Compound, Symmetry, Case, Theory, Remark, Result
iridium oxide IrO₂, "P4₂/mnm, no. 136", antimony replacing iridium (Sb_Ir), DFT (r2SCAN), -, q_Bader(Sb) 3.04 e; Sb magnetic moment 0 μB; relaxation volume 3.8 Å³; minimum Sb-O distance 1.97 Å
Sb on Cu's site in amorphous Cu50Zr50, -, mean over sites, DFT (r2SCAN), a learned potential made the glass, QTAIM charge of Sb -1.36 e; atoms-in-molecules (AIM) volume of Sb 26.2 Å³; μ(Sb) 0 μB; shortest interatomic distance from Sb 2.58 Å
hydroxylated α-Al₂O₃ (0001) facet with bridge-bonded OH at a surface concentration of 15.3/nm², -, "Sb atom (in C4H12N2Sb; bonded to 2 N, and to O of the surface) of the adsorbed product of the step O-H* + Sb(NMe2)3 → O-Sb(NMe2)2* + HNMe2, adsorbed at a surface density of 0.73 × 10¹⁴ per cm²", r2SCAN on r2SCAN+rVV10 geometries, the product may have lower forms, Bader charge on Sb in the ground state 1.76 e
Sb on W's site in amorphous W64B20N16, -, mean over sites, DFT (r2SCAN), a learned potential made the glass, QTAIM charge of Sb 0.21 e; atoms-in-molecules (AIM) volume of Sb 16.8 Å³; μ(Sb) 0 μB; shortest interatomic distance from Sb 2.33 Å